Computed values

[r2SCAN] melt-quenched amorphous InGaZnO4 (quench rate 270 K/ps), O atom (of a hydroxyl; neighbours Zn at 1.95 Å (which has 4 O), Zn at 2.11 Å (5 O), In at 2.35 Å (5 O); H at 0.972 Å; 0.97 Å from the defect) at interstitial H (charge -1; as a hydroxyl; nearest metals Zn at 2.4 Å, Zn at 2.5 Å, In at 2.7 Å, In at 2.8 Å and Ga at 3.2 Å) (remark: not checked against measurements; a learned potential made the glass; metals trap two of the electrons, and in HSE06 such forms are almost never as stable as charge +1; without the cell's charged background, about 0.2 eV higher per unit of positive charge; with the core hole its sign may differ): O 1s binding energy shift without final-state effects, relative to the O average in the defect-free film = 0.81 eV, O 1s BE shift (initial state only, same atom, defective minus pristine) = 0.68 eV